Calculated properties

With HSE, we obtain for a substitutional nitrogen impurity (N_O) in amorphous InGaZnO4 prepared by melt quenching at 3 K/ps (at an O site originally bonded to Ga at 1.88 Å, Zn at 2.02 Å, Zn at 2.10 Å, In at 2.29 Å) (remark: a learned potential made the glass; not checked against measurements, and a related check on crystals missed; a single hole may be bound too weakly; one site in one model; includes a lasting rearrangement of the glass) an effective correlation energy U of -0.64 eV.
With HISS, we obtain for interstitial H near the interface of nitrided SiO2 on 4H-SiC(11-20) (5.3 Å into the 4H-SiC from interface 2, bonded to 1 C + 1 Si at charge +1, bonded to 4 Si at charge -1) (remark: one site in one model; its depth differs with its charge; the same calculation in HSE06 missed its lab check) an effective correlation energy U (charge 0) of -1.31 eV.